Simulation summary

crystal  case  method  remark  result
amorphous Si3N4, surface groups: 4.3 NH2/nm² + 4.3 NH/nm²  reaction N-H* + Hf(OiPr)4 → N-Hf(OiPr)3* + iPrOH (Hf(OiPr)4 = tetraisopropoxohafnium) at a full inhibitor layer of acetic acid (bound by AcOH + NH2* → C2H3O2* + NH3; 4.3 per nm²), 1.16 nm² surface unit cell, gas-phase pressure of 10 Pa  transition-state theory on optB88-vdW//r²SCAN+rVV10  not checked against measurements; crowded by its periodic images; its edge-sharing tetrahedra may be unusually reactive; one patch of a glass that a learned potential made; the slab has a lower form; with estimated vibrations  Arrhenius activation energy at 250 °C, relative to the adsorbed state 1.66 eV; log10 of the rate constant from the adsorbed state in s⁻¹ at 250 °C -2.9
gaseous MoCl4(OEt)  name: tetrachloro(ethoxo)molybdenum  binary-encounter-Bethe (BEB) theory on Hartree-Fock orbitals with an ωB97M-V threshold  not checked against measurements; its ionization threshold is unsure; Hartree-Fock's electronic state may differ from DFT's  electron-impact total ionization cross section (TICS) at 10 eV 0.0834 Å²; electron-impact total ionization cross section (TICS) at 12 eV 0.298 Å²; electron-impact total ionization cross section (TICS) at 15 eV 2.17 Å²; electron-impact total ionization cross section (TICS) at 20 eV 7.14 Å²; electron-impact total ionization cross section (TICS) at 30 eV 14.4 Å²; electron-impact total ionization cross section (TICS) at 50 eV 20.6 Å²
gaseous V(OiPr)  name: isopropoxovanadium  binary-encounter-Bethe (BEB) theory on Hartree-Fock orbitals with an ωB97M-V threshold  not checked against measurements; Hartree-Fock's electronic state may differ from DFT's  peak electron-impact TICS 13.4 Å²; incident electron energy at maximum ionization cross section 76 eV
L12 scandium trialuminide  hafnium atom occupying a scandium lattice site (HfSc)  r2SCAN  not checked against measurements  Ω_rel -2.0 Å3; slope of the defect formation energy versus biaxial strain in the (001) plane (tensile positive) 18 meV/%; slope of defect formation energy vs. axial tensile strain, uniaxial stress in the [100] direction 8 meV/%